Computed values

PET-OMat-S (machine-learned potential) predicts that Ge4S2SeTe (Pm) (Pm order with 67% unlike pairs) (remark: doubtful: it includes the strain energy of another functional's geometry) has an E − E(Pm order, 22% unlike pairs) of 0.226 meV/atom.